Computed values

- Y2ScZrO5N (P1): AFQMC on cohesion (with the RPA's size correction) cohesive energy from auxiliary-field quantum Monte Carlo 7.20 eV atom⁻¹, ratio of the correlation contribution to the total cohesive energy 31 %
- tetragonal NaBaHgSb (P4/nmm): AFQMC on cohesion (with the RPA's size correction) cohesive energy from auxiliary-field quantum Monte Carlo 2.30 eV atom⁻¹, ratio of the correlation contribution to the total cohesive energy 56 %
- orthorhombic TeSeO$_{4}$ (Ima2): AFQMC on cohesion (with the RPA's size correction) cohesive energy from auxiliary-field quantum Monte Carlo 3.55 eV atom⁻¹, ratio of the correlation contribution to the total cohesive energy 69 %
- SrCd2Te2O7 (C2): AFQMC on cohesion (with the RPA's size correction) cohesive energy from auxiliary-field quantum Monte Carlo 3.86 eV atom⁻¹, ratio of the correlation contribution to the total cohesive energy 54 %
- elpasolite-type Rb$_{2}$NaAlF$_{6}$: AFQMC on cohesion (with the RPA's size correction) cohesive energy from auxiliary-field quantum Monte Carlo 4.63 eV atom⁻¹, ratio of the correlation contribution to the total cohesive energy 26 %
- Be3P2 (P63/mmc): AFQMC on cohesion (with the RPA's size correction) cohesive energy from auxiliary-field quantum Monte Carlo 3.70 eV atom⁻¹, ratio of the correlation contribution to the total cohesive energy 35 %
- RaBiO3 (I4/m): AFQMC on cohesion (with the RPA's size correction) cohesive energy from auxiliary-field quantum Monte Carlo 4.41 eV atom⁻¹, ratio of the correlation contribution to the total cohesive energy 57 %
- MgSc2ON2 (P21/m): AFQMC on cohesion (with the RPA's size correction) cohesive energy from auxiliary-field quantum Monte Carlo 5.98 eV atom⁻¹, ratio of the correlation contribution to the total cohesive energy 37 %
- GaAlAsP (R3m): AFQMC on cohesion (with the RPA's size correction) cohesive energy from auxiliary-field quantum Monte Carlo 3.82 eV atom⁻¹, ratio of the correlation contribution to the total cohesive energy 43 %
- trigonal NaScGaZr$_{2}$N$_{5}$ (P3m1): AFQMC on cohesion (with the RPA's size correction) cohesive energy from auxiliary-field quantum Monte Carlo 5.91 eV atom⁻¹, ratio of the correlation contribution to the total cohesive energy 41 %
- triclinic ordered AuGe$_{0.5}$Si$_{0.5}$P (P1): AFQMC on cohesion (with the RPA's size correction) cohesive energy from auxiliary-field quantum Monte Carlo 3.95 eV atom⁻¹, ratio of the correlation contribution to the total cohesive energy 58 %
- trigonal CaBe$_{2}$P$_{2}$ (P$\bar{3}$m1): AFQMC on cohesion (with the RPA's size correction) cohesive energy from auxiliary-field quantum Monte Carlo 4.05 eV atom⁻¹, ratio of the correlation contribution to the total cohesive energy 36 %
- LiAl(SeO4)2 (C2/m): AFQMC on cohesion (with the RPA's size correction) cohesive energy from auxiliary-field quantum Monte Carlo 4.21 eV atom⁻¹, ratio of the correlation contribution to the total cohesive energy 51 %
- monoclinic zinc phosphorus trisulfide (Zn$_{2}$P$_{2}$S$_{6}$) (C2/m): AFQMC on cohesion (with the RPA's size correction) cohesive energy from auxiliary-field quantum Monte Carlo 3.33 eV atom⁻¹, ratio of the correlation contribution to the total cohesive energy 51 %
- hexagonal Al$_{3}$BC$_{3}$ (P6$_{3}$/mmc): AFQMC on cohesion (with the RPA's size correction) cohesive energy from auxiliary-field quantum Monte Carlo 5.76 eV atom⁻¹, ratio of the correlation contribution to the total cohesive energy 28 %
- trigonal NaLiBeS$_{2}$ (P3m1): AFQMC on cohesion (with the RPA's size correction) cohesive energy from auxiliary-field quantum Monte Carlo 3.76 eV atom⁻¹, ratio of the correlation contribution to the total cohesive energy 30 %
- tetragonal silver bromide (AgBr) (P$\bar{4}$2$_{1}$m): AFQMC on cohesion (with the RPA's size correction) cohesive energy from auxiliary-field quantum Monte Carlo 2.62 eV atom⁻¹, ratio of the correlation contribution to the total cohesive energy 43 % [lab value: AgBr (Fm-3m): cohesive energy 496.8 kJ/mol, or 2.5745 eV per atom (enthalpy of atomisation at 298.15 K)]
- Cs4PH2I3 (Fmm2): AFQMC on cohesion (with the RPA's size correction) cohesive energy from auxiliary-field quantum Monte Carlo 2.78 eV atom⁻¹, ratio of the correlation contribution to the total cohesive energy 33 %
- rhombohedral LiBe$_{4}$P$_{3}$ (R$\bar{3}$m): AFQMC on cohesion (with the RPA's size correction) cohesive energy from auxiliary-field quantum Monte Carlo 3.76 eV atom⁻¹, ratio of the correlation contribution to the total cohesive energy 36 %
- triclinic Rb$_{2}$Se$_{2}$O$_{7}$ (P1): AFQMC on cohesion (with the RPA's size correction) cohesive energy from auxiliary-field quantum Monte Carlo 3.60 eV atom⁻¹, ratio of the correlation contribution to the total cohesive energy 59 %
- NaLi5S3 (Imm2): AFQMC on cohesion (with the RPA's size correction) cohesive energy from auxiliary-field quantum Monte Carlo 3.51 eV atom⁻¹, ratio of the correlation contribution to the total cohesive energy 30 %
- orthorhombic BeCN$_{2}$ (Pna2$_{1}$): AFQMC on cohesion (with the RPA's size correction) cohesive energy from auxiliary-field quantum Monte Carlo 5.69 eV atom⁻¹, ratio of the correlation contribution to the total cohesive energy 38 %
- Al2MoO6 (C2): AFQMC on cohesion (with the RPA's size correction) cohesive energy from auxiliary-field quantum Monte Carlo 5.91 eV atom⁻¹, ratio of the correlation contribution to the total cohesive energy 41 %
- monoclinic HgGaTeSeI (Cm): AFQMC on cohesion (with the RPA's size correction) cohesive energy from auxiliary-field quantum Monte Carlo 2.42 eV atom⁻¹, ratio of the correlation contribution to the total cohesive energy 53 %